Relaxed structures from a DFT study of Pb on Ge's site at the 90° Shockley partial in Ge (Fd-3m)

They can include metastable forms and reference structures, such as a clean host or a free molecule. Learned potentials proposed many of the starting structures, and made any amorphous part.

The defect in the dipole's cell (Ge575Pb, charge +2), relaxed in r2SCAN:
576
Lattice="19.6782 -19.7375 0.0104 21.9969 19.7375 -0.0297 0 0 16.0607" pbc="T T T"
Ge 20.508 -16.853 0.013
Ge 22.792 -16.018 0.014
Ge 15.731 -13.558 0.009
Ge 22.692 -13.556 0.009
Ge 18.051 -12.735 0.012
Ge 24.974 -12.693 0.007
Ge 18.019 -10.263 0.008
Ge 24.946 -10.247 0.003
Ge 20.341 -9.449 0.005
Ge 20.372 -6.983 0.007
Ge 27.268 -6.991 -0.006
Ge 15.731 -6.154 0.001
Ge 22.695 -6.163 0.002
Ge 29.578 -6.192 0.016
Ge 8.615 -6.137 0.008
Ge 8.531 -3.662 -0.001
Ge 15.833 -3.685 0.003
Ge 22.802 -3.698 0.004
Ge 29.612 -3.745 0.025
Ge 3.837 -2.877 0.021
Ge 18.205 -2.877 0.001
Ge 25.131 -2.879 -0.007
Ge 18.522 -0.424 0.01
Ge 1.134 0.414 0.029
Ge 20.855 0.416 -0.011
Ge 7.676 2.92 -0.004
Ge 21.153 2.871 0.001
Ge 14.361 3.019 0.017
Ge 30.569 3.587 0.01
Ge 23.497 3.7 -0.003
Ge 16.663 3.763 0.003
Ge 30.648 6.096 0.014
Ge 16.726 6.201 0.007
Ge 23.615 6.164 -0.001
Ge 19.031 7.002 -0.001
Ge 25.955 6.974 -0.001
Ge 25.989 9.446 -0.003
Ge 12.16 9.458 -0.013
Ge 19.054 9.454 0.002
Ge 14.462 10.252 0.023
Ge 21.359 10.276 -0.007
Ge 28.32 10.263 0.008
Ge 21.323 12.737 -0.01
Ge 28.295 12.743 -0.005
Ge 16.724 13.506 -0.014
Ge 23.628 13.561 -0.011
Ge 23.529 16.025 -0.014
Ge 18.908 16.815 -0.019
Ge 3.497 -0.412 0.082
Ge 7.953 0.451 0.073
Ge 14.435 12.686 0.057
Ge 31.924 -2.98 0.155
Ge 13.927 0.642 0.275
Ge 32.489 -0.634 0.689
Ge 11.606 0.65 1.306
Ge 34.811 -0.611 1.724
Ge 11.045 3.002 1.843
Ge 12.199 -6.079 1.943
Ge 12.235 -3.575 1.876
Ge 24.337 0.405 1.936
Ge 8.719 7.068 1.939
Ge 17.048 -16.86 2.019
Ge 19.343 -16.019 2.023
Ge 19.229 -13.557 2.017
Ge 26.124 -13.523 1.999
Ge 14.519 -12.755 2.017
Ge 21.533 -12.734 2.014
Ge 14.515 -10.267 2.009
Ge 21.497 -10.272 2.011
Ge 28.378 -10.246 1.983
Ge 30.694 -9.493 2.002
Ge 9.839 -9.426 2.025
Ge 16.849 -9.444 2.018
Ge 23.801 -9.443 2.011
Ge 30.685 -7.073 2.009
Ge 16.879 -6.967 2.021
Ge 23.827 -6.989 2.01
Ge 9.844 -6.918 2.013
Ge 19.221 -6.162 2.016
Ge 26.136 -6.178 2.002
Ge 5.038 -3.686 2.035
Ge 19.328 -3.694 2.021
Ge 26.222 -3.726 2.005
Ge 35.226 -3.009 2.01
Ge 21.675 -2.873 2.009
Ge 28.53 -2.935 2.04
Ge 7.36 -2.824 2.043
Ge 14.678 -2.814 1.988
Ge 28.766 -0.482 1.956
Ge 21.968 -0.416 1.99
Ge 17.491 0.422 2.04
Ge 39.371 0.41 1.983
Ge 4.269 2.89 2.014
Ge 17.721 2.88 2.016
Ge 24.655 2.861 1.994
Pb 34.124 3.494 1.984
Ge 27.046 3.646 1.988
Ge 20.04 3.702 2.01
Ge 6.516 3.771 1.981
Ge 13.276 3.896 1.998
Ge 27.129 6.129 1.997
Ge 20.151 6.162 2.008
Ge 34.153 6.213 1.989
Ge 13.302 6.302 2.012
Ge 29.488 6.927 2.036
Ge 15.613 7.031 2.015
Ge 22.471 6.99 2.005
Ge 29.51 9.433 2.014
Ge 15.615 9.46 2.026
Ge 22.507 9.455 2.005
Ge 17.91 10.276 2.009
Ge 24.828 10.278 2.002
Ge 17.87 12.723 2.007
Ge 24.802 12.747 2.001
Ge 20.162 13.545 2
Ge 27.122 13.581 2.003
Ge 20.06 15.998 1.991
Ge 22.339 16.844 1.992
Ge 22.021 19.31 1.999
Ge 32.975 -6.279 2.101
Ge 15.178 -0.383 2.087
Ge 4.673 0.436 2.087
Ge 31.501 2.7 2.113
Ge 32.959 -3.853 2.162
Ge 7.086 -0.353 2.197
Ge 31.045 0.299 2.412
Ge 11.743 -0.356 3.607
Ge 11.132 -2.763 3.911
Ge 38.198 -0.457 3.942
Ge 35.798 0.323 3.854
Ge 27.654 0.376 3.942
Ge 9.893 3.854 3.864
Ge 9.874 6.278 3.924
Ge 20.516 -16.849 4.031
Ge 22.797 -16.011 4.031
Ge 15.724 -13.576 4.02
Ge 22.688 -13.556 4.022
Ge 18.046 -12.747 4.021
Ge 24.978 -12.729 4.017
Ge 10.997 -10.27 4.043
Ge 18.02 -10.277 4.02
Ge 24.936 -10.282 4.015
Ge 20.34 -9.458 4.018
Ge 27.231 -9.467 3.998
Ge 13.335 -9.419 4.01
Ge 20.374 -6.993 4.018
Ge 27.231 -7.039 4.009
Ge 13.351 -6.916 3.987
Ge 29.543 -6.31 4.013
Ge 22.692 -6.167 4.016
Ge 15.713 -6.126 4.027
Ge 8.685 -6.05 4.032
Ge 29.567 -3.905 4.027
Ge 36.336 -3.772 4.042
Ge 22.798 -3.706 4.014
Ge 15.789 -3.645 4.036
Ge 8.673 -3.529 4.024
Ge 3.808 -2.887 4.032
Ge 18.181 -2.862 4.03
Ge 25.118 -2.887 4.008
Ge 3.479 -0.421 4.036
Ge 25.342 -0.428 3.986
Ge 1.153 0.422 4.011
Ge 20.872 0.414 4.034
Ge 14.296 2.908 3.982
Ge 21.166 2.872 4.015
Ge 7.625 3.02 4.015
Ge 16.608 3.709 4.018
Ge 23.511 3.696 4.002
Ge 37.854 3.689 4.01
Ge 16.703 6.164 4.021
Ge 23.627 6.166 4.008
Ge 19.013 6.979 4.013
Ge 25.97 6.98 4.002
Ge 32.988 6.97 4.028
Ge 12.163 7.07 4.016
Ge 19.043 9.434 4.012
Ge 12.154 9.49 4.022
Ge 26.008 9.461 4.005
Ge 14.47 10.242 4.041
Ge 21.348 10.265 4.013
Ge 28.344 10.297 4.014
Ge 21.314 12.725 4.01
Ge 28.343 12.795 4.006
Ge 16.723 13.52 4.023
Ge 23.617 13.551 4.006
Ge 23.509 16.012 4
Ge 18.913 16.83 4
Ge 18.501 -0.408 4.088
Ge 14.035 0.446 4.066
Ge 28.127 2.814 4.053
Ge 35.579 2.774 4.11
Ge 30.642 6.087 4.077
Ge 14.451 12.665 4.074
Ge 31.799 -3.011 4.184
Ge 30.554 3.578 4.174
Ge 8.051 0.631 4.3
Ge 31.226 -0.663 4.724
Ge 10.361 0.639 5.341
Ge 28.908 -0.65 5.753
Ge 39.364 0.408 5.945
Ge 10.926 2.981 5.871
Ge 17.05 -16.86 6.045
Ge 19.346 -16.026 6.046
Ge 19.222 -13.563 6.034
Ge 26.122 -13.508 6.039
Ge 14.553 -12.738 6.029
Ge 21.528 -12.741 6.031
Ge 14.524 -10.258 6.014
Ge 21.49 -10.28 6.03
Ge 28.383 -10.258 6.001
Ge 23.793 -9.458 6.022
Ge 30.686 -9.465 6.038
Ge 9.832 -9.421 6.047
Ge 16.857 -9.445 6.025
Ge 16.888 -6.974 6.023
Ge 23.813 -7.007 6.025
Ge 30.678 -7.044 6.044
Ge 9.842 -6.922 6.04
Ge 19.228 -6.167 6.024
Ge 26.118 -6.207 6.017
Ge 12.192 -6.085 6.011
Ge 26.178 -3.769 6.021
Ge 5.021 -3.707 6.029
Ge 19.34 -3.703 6.026
Ge 12.222 -3.584 5.986
Ge 28.48 -3.028 6.009
Ge 21.685 -2.875 6.023
Ge 35.17 -2.94 6.033
Ge 7.323 -2.818 6.021
Ge 34.891 -0.476 5.957
Ge 21.982 -0.421 6.036
Ge 24.313 0.42 6.016
Ge 4.273 2.902 6.029
Ge 17.706 2.873 6.029
Ge 24.62 2.875 6.029
Ge 13.235 3.742 5.998
Ge 20.037 3.694 6.019
Ge 26.983 3.687 6.033
Ge 6.526 3.793 6.043
Ge 34.231 6.146 6.012
Ge 13.269 6.188 6.008
Ge 20.149 6.159 6.021
Ge 27.111 6.158 6.023
Ge 8.734 7.046 5.958
Ge 15.577 6.987 6.029
Ge 22.472 6.98 6.016
Ge 15.598 9.428 6.045
Ge 22.507 9.446 6.018
Ge 29.499 9.456 6.031
Ge 17.901 10.243 6.02
Ge 24.828 10.265 6.014
Ge 17.874 12.689 6.016
Ge 24.797 12.734 6.011
Ge 20.157 13.547 6.016
Ge 27.114 13.563 6.012
Ge 20.064 16.008 6.013
Ge 22.348 16.848 6.01
Ge 22.046 19.318 5.985
Ge 32.979 -6.275 6.088
Ge 32.95 -3.854 6.143
Ge 14.633 -2.813 6.068
Ge 6.805 -0.38 6.13
Ge 4.503 0.433 6.069
Ge 17.319 0.428 6.097
Ge 31.992 2.796 6.132
Ge 34.324 3.664 6.059
Ge 29.466 6.966 6.053
Ge 14.895 -0.345 6.205
Ge 32.615 0.382 6.427
Ge 10.23 -0.388 7.62
Ge 10.855 -2.799 7.918
Ge 27.944 0.344 7.852
Ge 36.039 0.377 7.922
Ge 9.896 3.842 7.912
Ge 22.8 -16.016 8.048
Ge 15.733 -13.564 8.042
Ge 22.694 -13.554 8.039
Ge 18.051 -12.737 8.043
Ge 24.975 -12.692 8.037
Ge 11.006 -10.291 8.046
Ge 18.017 -10.267 8.039
Ge 24.946 -10.247 8.034
Ge 13.343 -9.452 8.024
Ge 20.339 -9.45 8.036
Ge 27.25 -9.433 8.009
Ge 13.376 -6.963 8.001
Ge 20.371 -6.984 8.038
Ge 27.268 -6.991 8.025
Ge 15.729 -6.158 8.032
Ge 22.695 -6.163 8.033
Ge 29.577 -6.193 8.046
Ge 8.614 -6.133 8.044
Ge 36.325 -3.804 8.014
Ge 8.53 -3.659 8.031
Ge 15.832 -3.688 8.034
Ge 22.804 -3.698 8.036
Ge 18.203 -2.879 8.033
Ge 25.135 -2.878 8.026
Ge 18.52 -0.425 8.041
Ge 25.52 -0.432 7.959
Ge 38.344 -0.436 7.983
Ge 20.852 0.415 8.021
Ge 28.207 2.812 7.985
Ge 7.678 2.921 8.025
Ge 21.148 2.871 8.035
Ge 14.36 3.019 8.047
Ge 23.491 3.7 8.034
Ge 37.831 3.704 8.025
Ge 16.661 3.763 8.033
Ge 30.652 6.089 8.042
Ge 16.725 6.201 8.037
Ge 23.614 6.164 8.031
Ge 9.866 6.264 7.967
Ge 32.999 6.939 8.017
Ge 12.167 7.035 8.011
Ge 19.031 7.003 8.028
Ge 25.954 6.975 8.032
Ge 25.987 9.446 8.029
Ge 12.16 9.457 8.017
Ge 19.054 9.453 8.031
Ge 21.358 10.277 8.024
Ge 28.319 10.263 8.04
Ge 21.323 12.737 8.023
Ge 28.295 12.742 8.027
Ge 16.726 13.498 8.016
Ge 23.628 13.562 8.02
Ge 23.529 16.026 8.018
Ge 18.898 16.83 8.014
Ge 20.519 -16.852 8.052
Ge 29.61 -3.747 8.056
Ge 3.837 -2.877 8.052
Ge 3.499 -0.412 8.114
Ge 1.137 0.414 8.063
Ge 7.953 0.452 8.103
Ge 35.524 2.817 8.053
Ge 30.623 3.584 8.065
Ge 14.463 10.251 8.054
Ge 14.435 12.684 8.087
Ge 31.92 -2.987 8.182
Ge 13.926 0.642 8.306
Ge 32.485 -0.643 8.711
Ge 11.606 0.65 9.336
Ge 34.797 -0.637 9.751
Ge 12.234 -3.576 9.907
Ge 11.044 3.002 9.873
Ge 19.232 -13.554 10.047
Ge 26.125 -13.522 10.029
Ge 14.503 -12.794 10.047
Ge 21.536 -12.731 10.044
Ge 14.499 -10.296 10.04
Ge 21.499 -10.27 10.041
Ge 28.378 -10.247 10.013
Ge 16.837 -9.463 10.048
Ge 30.693 -9.495 10.033
Ge 23.804 -9.439 10.042
Ge 30.683 -7.076 10.039
Ge 23.832 -6.983 10.041
Ge 9.845 -6.922 10.043
Ge 19.216 -6.17 10.046
Ge 26.143 -6.169 10.033
Ge 12.198 -6.081 9.974
Ge 26.236 -3.713 10.036
Ge 35.222 -3.026 10.038
Ge 21.673 -2.876 10.039
Ge 14.676 -2.816 10.019
Ge 21.967 -0.418 10.021
Ge 28.809 -0.45 9.989
Ge 24.338 0.405 9.966
Ge 39.37 0.417 10.015
Ge 4.278 2.891 10.045
Ge 17.715 2.88 10.047
Ge 24.659 2.86 10.024
Ge 34.171 3.533 10.027
Ge 27.054 3.645 10.018
Ge 20.034 3.702 10.04
Ge 6.522 3.771 10.011
Ge 13.275 3.896 10.028
Ge 27.132 6.129 10.027
Ge 34.158 6.056 10.021
Ge 20.15 6.163 10.038
Ge 13.301 6.302 10.042
Ge 15.612 7.031 10.045
Ge 22.469 6.991 10.035
Ge 8.72 7.068 9.97
Ge 29.511 9.428 10.044
Ge 22.506 9.455 10.035
Ge 17.91 10.272 10.039
Ge 24.826 10.279 10.033
Ge 17.871 12.718 10.037
Ge 24.802 12.748 10.031
Ge 20.16 13.551 10.031
Ge 27.121 13.581 10.033
Ge 20.054 16.007 10.021
Ge 22.337 16.845 10.022
Ge 22.019 19.311 10.03
Ge 17.049 -16.853 10.05
Ge 19.347 -16.015 10.053
Ge 9.84 -9.433 10.055
Ge 16.872 -6.981 10.052
Ge 32.973 -6.283 10.131
Ge 5.039 -3.686 10.065
Ge 19.326 -3.699 10.052
Ge 28.548 -2.912 10.072
Ge 7.359 -2.82 10.073
Ge 15.177 -0.384 10.117
Ge 4.677 0.437 10.118
Ge 17.489 0.422 10.07
Ge 31.711 2.763 10.143
Ge 29.494 6.922 10.066
Ge 15.615 9.46 10.057
Ge 32.953 -3.859 10.192
Ge 7.087 -0.351 10.227
Ge 31.103 0.353 10.446
Ge 11.742 -0.355 11.637
Ge 11.131 -2.762 11.94
Ge 35.759 0.349 11.852
Ge 9.894 3.854 11.896
Ge 15.726 -13.583 12.048
Ge 24.979 -12.727 12.047
Ge 24.938 -10.28 12.045
Ge 20.339 -9.459 12.048
Ge 27.233 -9.465 12.028
Ge 13.333 -9.426 12.038
Ge 20.374 -6.994 12.048
Ge 27.233 -7.036 12.039
Ge 13.35 -6.921 12.016
Ge 29.545 -6.307 12.042
Ge 22.693 -6.166 12.046
Ge 22.801 -3.705 12.044
Ge 25.122 -2.884 12.038
Ge 25.35 -0.426 12.013
Ge 38.175 -0.439 11.965
Ge 1.157 0.423 12.038
Ge 27.664 0.381 11.967
Ge 35.486 2.824 11.987
Ge 14.294 2.908 12.013
Ge 21.161 2.871 12.042
Ge 7.627 3.02 12.047
Ge 16.605 3.709 12.049
Ge 23.506 3.697 12.026
Ge 37.814 3.683 12.017
Ge 23.626 6.166 12.036
Ge 9.874 6.278 11.955
Ge 32.998 6.928 12.041
Ge 19.012 6.979 12.044
Ge 25.969 6.981 12.03
Ge 12.164 7.07 12.047
Ge 19.043 9.434 12.044
Ge 26.006 9.462 12.034
Ge 21.347 10.265 12.042
Ge 28.343 10.297 12.041
Ge 21.314 12.726 12.037
Ge 28.342 12.795 12.035
Ge 23.617 13.552 12.036
Ge 23.509 16.012 12.029
Ge 18.904 16.843 12.028
Ge 20.528 -16.848 12.053
Ge 22.806 -16.008 12.058
Ge 22.69 -13.554 12.053
Ge 18.046 -12.75 12.051
Ge 11.005 -10.298 12.057
Ge 18.018 -10.28 12.05
Ge 15.711 -6.13 12.056
Ge 8.683 -6.046 12.057
Ge 29.57 -3.901 12.057
Ge 36.336 -3.781 12.068
Ge 15.787 -3.647 12.065
Ge 8.672 -3.527 12.052
Ge 3.808 -2.887 12.061
Ge 18.18 -2.864 12.059
Ge 3.481 -0.421 12.065
Ge 18.499 -0.409 12.117
Ge 14.035 0.447 12.096
Ge 20.869 0.413 12.062
Ge 28.163 2.813 12.065
Ge 30.646 6.083 12.11
Ge 16.702 6.164 12.052
Ge 12.154 9.489 12.052
Ge 14.47 10.241 12.072
Ge 14.45 12.665 12.105
Ge 16.725 13.513 12.053
Ge 31.8 -3.005 12.213
Ge 30.61 3.577 12.179
Ge 8.051 0.632 12.331
Ge 31.237 -0.651 12.752
Ge 10.361 0.639 13.372
Ge 28.913 -0.646 13.779
Ge 10.926 2.981 13.904
Ge 17.051 -16.86 14.046
Ge 14.524 -10.258 14.043
Ge 28.383 -10.258 14.032
Ge 26.12 -6.205 14.047
Ge 12.192 -6.085 14.038
Ge 12.222 -3.583 14.014
Ge 28.484 -3.024 14.038
Ge 7.324 -2.818 14.05
Ge 34.888 -0.48 13.966
Ge 24.314 0.42 14.04
Ge 39.363 0.407 13.966
Ge 24.621 2.875 14.045
Ge 13.235 3.742 14.03
Ge 20.037 3.694 14.048
Ge 26.984 3.687 14.035
Ge 34.324 3.665 14.017
Ge 34.232 6.147 14.044
Ge 13.269 6.188 14.039
Ge 27.111 6.158 14.049
Ge 8.734 7.046 13.989
Ge 22.472 6.98 14.045
Ge 22.507 9.446 14.047
Ge 24.828 10.265 14.044
Ge 17.873 12.689 14.049
Ge 24.797 12.734 14.04
Ge 20.157 13.547 14.042
Ge 27.115 13.562 14.041
Ge 20.064 16.007 14.034
Ge 22.347 16.848 14.037
Ge 22.046 19.318 14.008
Ge 19.347 -16.025 14.054
Ge 19.222 -13.562 14.063
Ge 26.122 -13.508 14.07
Ge 14.553 -12.737 14.054
Ge 21.528 -12.74 14.062
Ge 21.49 -10.279 14.059
Ge 23.794 -9.457 14.051
Ge 30.686 -9.465 14.068
Ge 9.831 -9.42 14.055
Ge 16.857 -9.445 14.055
Ge 16.888 -6.974 14.053
Ge 23.814 -7.006 14.055
Ge 30.677 -7.044 14.074
Ge 9.841 -6.921 14.058
Ge 32.978 -6.273 14.119
Ge 19.228 -6.167 14.054
Ge 26.181 -3.767 14.05
Ge 5.021 -3.707 14.058
Ge 19.34 -3.703 14.054
Ge 21.685 -2.875 14.051
Ge 35.169 -2.942 14.05
Ge 14.633 -2.813 14.097
Ge 21.982 -0.42 14.063
Ge 4.504 0.433 14.099
Ge 17.319 0.428 14.126
Ge 4.273 2.902 14.059
Ge 17.706 2.873 14.059
Ge 6.526 3.793 14.074
Ge 20.149 6.159 14.051
Ge 15.577 6.987 14.06
Ge 29.465 6.967 14.081
Ge 15.598 9.428 14.077
Ge 29.499 9.457 14.057
Ge 17.901 10.243 14.052
Ge 32.948 -3.852 14.174
Ge 6.806 -0.381 14.16
Ge 14.895 -0.345 14.234
Ge 31.994 2.798 14.169
Ge 32.618 0.385 14.466
Ge 10.23 -0.388 15.652
Ge 10.856 -2.8 15.948
Ge 27.935 0.341 15.877
Ge 36.068 0.334 15.918
Ge 35.622 2.763 15.923
Ge 9.894 3.842 15.943
Ge 27.249 -9.432 16.039
Ge 13.377 -6.958 16.029
Ge 36.324 -3.794 16.042
Ge 38.366 -0.458 16.006
Ge 25.514 -0.433 15.985
Ge 28.172 2.813 15.997
Ge 37.873 3.71 16.03
Ge 9.866 6.264 15.998
Ge 12.167 7.036 16.041
Ge 32.986 6.983 16.029
Ge 10.998 -10.261 16.059
Ge 13.344 -9.444 16.052
